Within HSE, Ga3NPSb (P3m1) (at 6 GPa) (remark: without LO-TO splitting) is found to have a highest optical phonon frequency at Γ of 615 cm⁻¹.
Within r²SCAN, Nb2WCN2 (Amm2) (+1.5% shear strain between [010] and [001]) (remark: without LO-TO splitting) is found to have a highest optical phonon frequency at Γ of 635 cm⁻¹.
Fe2Pd intermetallic (Cmmm) was studied in GGA-PBEsol (remark: without LO-TO splitting), where its highest optical phonon frequency at Γ equals 275 cm⁻¹.
Within HSE06+D3, B2BrI5 (Pm) (at 2 GPa) (remark: without LO-TO splitting) is found to have a highest optical phonon frequency at Γ of 779 cm⁻¹.